With PBEsol, we obtain for the band of the wag of SiH2 bonded to Ge and Si (mixed with the twist of SiH2 bonded to Ge and Si; rock of SiH3 bonded to Si; one mode per cell) at the reacting site after the step Si2H6(g) → Si2H5* + H* (at neighbouring atoms of two dimers in one row (bare Ge and bare Ge)) on clean Ge(001)-2×1 (2.6 nm² cell) (remark: not checked against measurements; the product may have lower forms; rough, from few k-points) an in-plane infrared intensity I<sub>x</sub> + I<sub>y</sub> per cell of 620 km/mol.
Calculations on AlSb (F-43m) with Te on 6.25% of the Sb sites (1.1×10²¹ cm⁻³) (periodic array of neutral dopants, at the undoped r2SCAN+rVV10 lattice, no spin-orbit coupling) with HSE06 on r²SCAN geometries (remark: not checked against measurements) yield a conduction band edge shift ΔE<sub>c</sub> on doping (lowest split level) of -0.113 eV, a spectral weight of the lowest sublevel of the split CBM of 91 %, a change in energy on doping of the second-lowest level arising from the conduction band edge splitting of 0.144 eV and a fraction of conduction-band-edge spectral weight in the second lowest of the split levels of 8 %.
Calculations on the reaction NH2* + H2S → SH* + NH3 (surface group's replacement) on amorphous Si2N2O with 1.7 NH2, 3.4 OH and 3.4 NH per nm² (calculated in a cell of 1.18 square nanometers) with transition-state theory on rev-vdW-DF2//r²SCAN+rVV10 (remark: not checked against measurements; a higher saddle may lie on the way; its edge-sharing tetrahedra may be unusually reactive; one patch of a glass that a learned potential made) yield a log10 of the rate constant (s⁻¹) for reaction from the adsorbed state at 300 °C of 6.3 and a log10 of the rate constant (s⁻¹) for reaction from the adsorbed state at 400 °C of 7.0.
Calculations on the reaction Ni(EtCp)2(g) + 11/2 [AlH(CH3)2]2(g) → NiAl3(s) + 2 Al(EtCp)(CH3)2(g) + 6 Al(CH3)3(g) + 11/2 H2(g) with rev-vdW-DF2 (remark: this method missed its lab check, putting depositions too far uphill) yield a reaction energy (electronic) of 0.48 eV, a free energy change of the reaction at 200 °C, 1 bar of each gas of -4.53 eV, a free energy change of the reaction at 300 °C, 1 bar of each gas of -5.49 eV and a free energy change of the reaction at 400 °C, 1 bar of each gas of -6.45 eV.
Calculations on the reaction AsH3(g) + H* → AsH2* + H2(g) (exchange with a surface group; the two bonds swap partners) at a surface Sn atom next to Ge on H-covered Ge(001)-2×1 (2.56 nm² cell) with transition-state theory on ωB97M-V//r²SCAN+rVV10 with a CCSD(T) cluster correction (remark: not checked against measurements) yield a log10(rate/s⁻¹) per free site from the gas at 1 Torr, 300 °C of -11.8, a log10(rate/s⁻¹) per free site from the gas at 1 Torr, 400 °C of -9.6, a log10(rate/s⁻¹) per free site from the gas at 1 Torr, 500 °C of -7.9, a log10 of the rate constant in s⁻¹ from the adsorbed state at 300 °C of -4.0, a log10 of the rate constant in s⁻¹ from the adsorbed state at 400 °C of -1.6 and a log10 of the rate constant in s⁻¹ from the adsorbed state at 500 °C of 0.2.
Calculations on Nb on Hf's site next to interstitial O in monoclinic HfO2 (space group P21/c) (charge -1, atom: Nb with 8 O at 1.94 to 2.44 Å, part of the defect) with r2SCAN yield a ground-state partial charge on niobium from Bader analysis of 2.78 e.
With r²SCAN+rVV10//rev-vdW-DF2, we obtain for the reaction Al(CH3)3* + ZrI4* → Al(CH3)3I* + ZrI3* on Al-terminated D023-ZrAl3(110) (remark: the same calculation in rev-vdW-DF2 missed its lab check; close to its periodic image, so may depend on the cell's size; the path's real top is probably higher; only an estimate, as no saddle converged) an E<sub>a</sub> relative to separately adsorbed reactants of 1.86 eV.
With r2SCAN, we obtain for Ag diffusion along the Σ17 (410)[001] symmetric tilt grain boundary in fcc Cu (remark: this method missed its lab check) an Ag_Cu–V_Cu pair migration barrier along [001] of 1.18 eV and an Ag_Cu–V_Cu pair migration barrier along [1-40] of 1.65 eV.
With harmonic transition-state theory on RPBE//rev-vdW-DF2, we obtain for the elementary step SiH<sub>2</sub>I<sub>2</sub>* → SiH<sub>2</sub>I* + I* on TaSi<sub>2</sub>(10-12) (Si termination) with N(CH<sub>3</sub>)<sub>2</sub> pre-adsorbed at 3.9 per nm² (1.53 nm² of surface per periodic cell) (remark: the layer rearranges into a higher form than its reference, and a lower one may exist; any barrier to entering the layer is left out; only an estimate, as no saddle converged) a log10 of the reactive sticking probability at 300 °C, assuming no blocking by the layer of -27.7.
With r²SCAN+rVV10//rev-vdW-DF2, we obtain for the reaction Co(tmeda)Cl2* → Co(CH3N(CH3)CH2CHN(CH3)CH3)Cl2* + H* on Si-terminated CoSi2(111) precovered with 6.1 Co per nm² (1.49 nm² cell, tmeda: tetramethylethylenediamine) (remark: the same calculation in rev-vdW-DF2 missed its lab check on clean surfaces' barriers; an adsorbed state may be short-lived; the barrier may be too high, as the path starts above the reactants' lowest state) an activation barrier relative to the adsorbed reactant of 1.51 eV.
With LAK on r²SCAN geometries, we obtain for an O atom (bonded to 4 In; 2.94 Å from the defect) at an O vacancy (charge 0; the missing O was bonded to 3 In and 1 Ga; nearest metals In at 1.5 Å, Ga at 1.8 Å, In at 2.3 Å, In at 2.4 Å and Zn at 3.0 Å) in amorphous mixed oxide of indium, gallium and zinc in the atomic proportions 3:1:2 (remark: such values missed their lab check; a learned potential made the glass; it may ionize in a larger cell) a ¹⁷O C_Q of -2.31 MHz.
With r2SCAN, we obtain for La on Zr's site next to interstitial H in HfZrO4 (space group Pc) (polar orthorhombic phase, Hf and Zr in alternate (001) planes, charge 0, atom: O with 1 H at 0.97 Å, 1 Zr at 2.13 Å, 1 Hf at 2.24 Å and 1 La at 2.47 Å, 1.0 Å from the defect) a ground-state partial charge on oxygen from Bader analysis of -1.34 e and a Δq<sub>Bader</sub>(O) relative to the pristine bulk of -0.02 e.
Calculations on SiI<sub>4</sub>* → SiI<sub>3</sub>* + I* on Si-terminated ZrSi<sub>2</sub>(021) (c < a < b) with optB88-vdW//rev-vdW-DF2 (remark: the same calculation in rev-vdW-DF2 missed its lab check; it probably has a faster way to split) yield an activation barrier relative to the adsorbed reactant of 0.15 eV and an E<sub>TS</sub> − E(gas-phase reactant) of -1.50 eV.
Calculations on a neutral C atom on Si's site in clean Si(001)-2×1, strained by +1.5% in its plane (calculated in a cell of 2.44 square nanometers) with rev-vdW-DF2//r²SCAN+rVV10 (remark: r2SCAN+rVV10 missed its lab check) yield a segregation energy from the ninth atomic layer to the second atomic layer, negative if favorable of -0.37 eV.
With B3LYP-D4/C-PCM, we obtain for the third transition state in the aqueous cleavage of the Ge-Ge bond of GeH(OH)2-GeH3 (a cluster model of germanium) by water (helped by NH3) (3 further explicit waters, etchant at 1 mol/L, associative path; at this point: H transfer) a Ge-Ge bond distance (bond to the leaving group) of 4.193 Å and a magnitude of the imaginary vibrational frequency of 1357 cm⁻¹.
Calculations on magnesium at the titanium position in anatase TiO<sub>2</sub> (space group I4<sub>1</sub>/amd, #141) (spin-polarized, total moment 1 μB at charge state +1 and 0 μB at charge state 0) with r2SCAN (remark: the same atoms are lower as another defect; the host also self-traps holes; such energies were too low in their lab check) yield a vertical optical transition energy for hole ionization at q = +1 of 1.35 eV.
Calculations on B3-type AlN with cation-site occupancies of 4.17% Be and 4.17% Si (stress-free, Al<sub>44</sub>Be<sub>2</sub>Si<sub>2</sub>N<sub>48</sub> SQS supercell, one configuration) with r²SCAN+rVV10 yield a V per cation of 20.48 Å³.
With PBE0-D3(BJ)/SMD//B3LYP-D4, we obtain for the etch reaction in which H<sub>2</sub>SO<sub>4</sub> in water breaks the Zn-O bond of Zn(OH)(H<sub>2</sub>O)<sub>2</sub>-OZn(OH)(H<sub>2</sub>O)<sub>2</sub> (a cluster mimicking IGZO, ITO or another oxide of In, Ga, Zn or Sn) (route starting with metal binding of the new group, in 1 M pre-associated etchant with 3 extra explicit solvent waters) (remark: this method missed its lab check; the metal has fewer neighbors than in many solids, so may react far more easily than its film; the metal may hold too few waters; ωB97M-V's barriers on metals are below measured ones; forms with a further bridge, which can be much lower, were left out) a Δ‡G at 25 °C (greatest increase from the reactants or any preceding local minimum) of 26.0 kJ mol⁻¹ and a log10 of the Eyring rate constant per bond (s⁻¹) at 25 °C and 1 M preassociated etchant of 8.2.
Calculations on the reaction H2* → 2 H* on Ir(211) precovered with 2.2 (Cp) per nm² (1.82 nm² cell) with rev-vdW-DF2 (remark: this method missed its lab check on clean surfaces' barriers; any barrier to entering the layer is left out; the saddle is mainly another motion than the bond's breaking) yield an E<sub>TS</sub> − E(gas-phase reactant) of -0.02 eV.
With ωB97M-V/SMD//B3LYP-D4, we obtain for the aqueous Zn(OH)(H<sub>2</sub>O)<sub>2</sub>-TeH + HBr reaction (Zn–Te cleavage, ZnTe cluster model) (route starting with metal binding of the new group, in 1 M pre-associated etchant with 3 extra explicit solvent waters) (remark: this method missed its lab check; the metal has fewer neighbors than in many solids, so may react far more easily than its film; the metal may hold too few waters; ωB97M-V's barriers on metals are below measured ones) a Δ‡G at 25 °C (greatest increase from the reactants or any preceding local minimum) of 44.1 kJ mol⁻¹ and a log10 of the Eyring rate constant per bond (s⁻¹) at 25 °C and 1 M preassociated etchant of 5.1.
Calculations on an N atom (bonded to 4 Ga at 1.94 to 1.96 Å; 3.2 Å from the defect's centre; 3.5 Å into the GaN from the interface at the N face (000-1) of GaN) at an N vacancy (charge 0; spin moment 1 μB; 3.6 Å into the GaN from the interface at the N face (000-1) of GaN) in a stack of epitaxial Al<sub>0.25</sub>Ga<sub>0.75</sub>N constrained to the in-plane lattice of its GaN(0001) substrate with r²SCAN ΔSCF on HSE06 geometries (remark: atoms' shifts narrowly missed their lab check; one small model of the interface; the alloy is an ordered stand-in; the mean of any spin-split line) yield a N 1s core-level shift (CLS) from the mean binding energy inside the GaN in the absence of the defect of -0.15 eV.
Calculations on an O vacancy defect near the interface of an amorphous SiO<sub>2</sub> film with a β-Ga<sub>2</sub>O<sub>3</sub>(-201) substrate (3.0 Å into the amorphous SiO2 from interface 1, at a site bonded to 2 Si, Fermi level at the VBM of β-Ga2O3, against O2 molecules) with r2SCAN (remark: one site in one model; not converged with the cell's size; not checked against measurements) yield a ΔE<sub>f</sub>, charge state +2 of 1.43 eV.
With r²SCAN+rVV10, we obtain for (Sc, Mo) co-doped monoclinic Hf<sub>0.5</sub>Zr<sub>0.5</sub>O<sub>2</sub> (P21/c) with 12.5% Sc and 6.25% Mo on the cation sites (stress-free, Hf<sub>13</sub>Zr<sub>13</sub>Sc<sub>4</sub>Mo<sub>2</sub>O<sub>64</sub> SQS supercell, one configuration) (remark: not checked against measurements) a minimum pseudocubic lattice parameter of 5.087 Å, a pseudocubic lattice parameter b<sub>pc</sub>, with a<sub>pc</sub> ≤ b<sub>pc</sub> ≤ c<sub>pc</sub> of 5.191 Å and a length of the longest pseudocubic cell edge of 5.248 Å.
Calculations on a P vacancy with added H near the interface of Al2O3 on In-terminated InP(001) (2.0 Å into the InP from interface 1, the upper cation-terminated (001) face of InP against Al2O3) with HISS (remark: one site in one model; a metastable level in HSE06; includes a wider rearrangement of the stack; the same calculation in HSE06 missed its lab check) yield a (+1/0) charge transition level above the VBM of InP of 0.14 eV.
With HSE06, we obtain for N on O's site next to Ti on Mg's site in MgO (space group Fm-3m) (charge +2, spin 1/2, about C2v symmetry, nucleus: N with 1 Ti at 2.00 Å and 5 Mg at 2.18 to 2.25 Å, part of the defect and with the most spin) a net p-electron spin within the atom's projector augmented-wave sphere of 0.492 electrons.
With optB86b-vdW on r²SCAN geometries, we obtain for vacancy-mediated gallium diffusion in MoC (space group P-6m2, #187) (replacing carbon, with a carbon-site vacancy as its partner) (remark: not checked against measurements; activation energies built on it missed their lab check) a migration barrier within the (001) plane of 2.25 eV, an upper bound on the migration barrier for three-dimensional diffusion of 5.00 eV and a highest transition-state energy among the impurity hops, referenced to the ground-state impurity–vacancy complex of 1.64 eV.
Calculations on interstitial copper in ordered inverse spinel Zn<sub>2</sub>SnO<sub>4</sub> (space group P4<sub>1</sub>22, #91) with r²SCAN with HSE06 band edges + a hydrogenic model with r²SCAN's band mass (remark: a lower state may be missing; less sure for a partly filled d or f shell; the host's gap may be too narrow) yield a charge-state transition level (+/0) referenced to the VBM of 3.24 eV and a charge-state transition level (+/0) under the CBM of 0.03 eV.
With PBEsol, we obtain for an α-In2Se3-type monolayer of AlGaSSe2 (Se-Al-S-Ga-Se from the bottom) (the polar form is the one with its fourfold metal below, in a form with sixfold metals and the middle anion centred (AbCaB), on its own relaxed lattice) (remark: not checked against measurements) an energy relative to the polar form of 136.87 meV per 5-atom cell.
With PBE0-D3(BJ) on r²SCAN+rVV10 geometries, we obtain for the reaction Ge-S + H2S → Ge-SH + H-S of one molecule with one Ge-S bond in non-crystalline GeS<sub>2</sub> (lowest among the bonds of this kind examined) (remark: barely checked against measurements; a learned potential made the glass; probably about 0.2 eV too low, to judge by coupled cluster on molecules; the attacked bond doesn't fully break) a barrier height ΔE‡ relative to the infinitely separated molecule and glass of -0.35 eV.
Calculations on the aqueous cleavage of the In-O bond of In(OH)2(H2O)-OSi(OH)3 (a cluster model of a silicate of In) by HF2⁻ (3 further explicit waters, etchant at 1 mol/L, a path on which the metal first binds the new group) with ωB97M-V/SMD//B3LYP-D4 (remark: this method missed its lab check; includes the metal's uptake of water; the metal may hold too few waters; forms with a further bridge, which can be much lower, were left out) yield a relative Gibbs energy of IM3 (bond unbroken, new non-aqua ligand on the metal center, separated reactants = 0, 25 °C) of -52.6 kJ mol⁻¹, a ΔG‡ of TS4 (In–O bond scission) measured from the separated reactants at 25 °C of -33.2 kJ mol⁻¹ and a ΔG(separated reactants → product complex) at 25 °C of -57.4 kJ mol⁻¹.
With HISS + one-dimensional multiphonon theory with HSE06 coupling, we obtain for rhodium at the gallium position in CuAu-I ordered In<sub>0.5</sub>Ga<sub>0.5</sub>As (spin-polarized, total moment 1 μB at charge state +1 and 2 μB at charge state 0) (remark: the spin is unsure; from an extrapolated curve; such values missed their lab check badly, and real capture can be far faster) a direct NMP hole capture cross section, 300 K, charge state 0 of 4.5e-14 cm².
Calculations on gaseous RhOCl2 (name: dichlorooxorhodium) with binary-encounter-Bethe (BEB) theory on G0W0 levels//ωB97X-D3(BJ) (remark: not checked against measurements) yield an electron-impact ionization rate constant (Maxwellian EEDF, T<sub>e</sub> = 2 eV) of 2.3e-16 m³/s, an electron-impact ionization rate constant (Maxwellian EEDF, T<sub>e</sub> = 3 eV) of 2.2e-15 m³/s, an electron-impact ionization rate constant (Maxwellian EEDF, T<sub>e</sub> = 5 eV) of 1.6e-14 m³/s and an electron-impact ionization rate constant (Maxwellian EEDF, T<sub>e</sub> = 10 eV) of 8.7e-14 m³/s.